{"compound": "tetragonal MnO", "space_group": "P4_2/mnm", "system": "transition: Néel", "method": "r2SCAN+U fit to orders", "paramagnetic Curie temperature θ_p by total-energy mapping of magnetic orders [K]": -780, "measured": "MnO (fcc, Fm-3m): Curie-Weiss temperature -610 K"}
{"compound": "BaFeN2", "space_group": "I-42d", "method": "r2SCAN", "theoretical density [g cm⁻³]": 6.07, "signed distance to the hull of all other phases (positive above) [meV atom⁻¹]": 131, "atomisation energy per atom [eV atom⁻¹]": 4.51, "DOS at the Fermi level [per eV per atom]": 0.39}
{"compound": "hexagonal FeF3", "space_group": "P6_322", "method": "r2SCAN+U", "formation energy [eV atom⁻¹]": -2.62, "measured": "FeF3 (D0_12, R-3c): formation enthalpy -1041.8 kJ/mol, or -2.6994 eV/atom (298 K)"}
{"compound": "tetragonal Mn3O4", "space_group": "I4_1/amd", "method": "r2SCAN+U", "theoretical density [g cm⁻³]": 4.80, "signed distance to the hull of all other phases (positive above) [meV atom⁻¹]": -62, "measured": "density 4.86 g/cm³ (given as specific gravity)"}
{"compound": "Heusler Pd2MnAl", "space_group": "Fm-3m", "method": "r2SCAN", "theoretical density [g cm⁻³]": 8.41, "signed distance to the hull of all other phases (positive above) [meV atom⁻¹]": 17, "atomisation energy per atom [eV atom⁻¹]": 4.47, "DOS at the Fermi level [per eV per atom]": 0.41}
{"compound": "Ba2TcO4", "space_group": "I4/mmm", "method": "r2SCAN", "average volume per atom [Å³/atom]": 15.5}
{"compound": "AgFeO2", "space_group": "I-42d", "method": "r2SCAN+U", "theoretical density [g cm⁻³]": 5.86, "signed distance to the hull of all other phases (positive above) [meV atom⁻¹]": 83, "measured": "AgFeO2 (delafossite, R-3m): density 6.39 g/cm³ (single crystal, Berman balance in toluene)"}
{"compound": "Lu2CBr", "space_group": "P63/mmc", "method": "r2SCAN", "theoretical density [g cm⁻³]": 9.60, "signed distance to the hull of all other phases (positive above) [meV atom⁻¹]": 20, "atomisation energy per atom [eV atom⁻¹]": 5.49, "DOS at the Fermi level [per eV per atom]": 0.45}